DFT results

Compound & Case & Method & Result \\
\hline
Si(100)-(2×1), with one Cl on each dimer atom & etch step (*Si)2(*SiCl)Si• + IF5(g) → (*Si)2(*SiCl)SiF + IF4(g) (the dangling bond taking F from IF5), 1.18 nm² cell & r²SCAN+rVV10 & d(Si–F) of the new bond in the product 1.60 angstrom \\
hydroxylated α-cristobalite SiO$_{2}$(101) surface with a single-silanol density of 4.9 OH/nm² & etch step (*O)2SiF2 + HF(g) + NH3(g) → (*O)SiF3 + *OH + NH3(g) (HF breaking the Si-O back bond, with NH3 as the proton's relay; once the site has reacted with 1 HF), 1.63 nm^2 surface supercell & r²SCAN+rVV10 & d(Si–F) of the new bond in the product 1.57 angstrom; d(O–H) of the new bond in the product 0.96 angstrom \\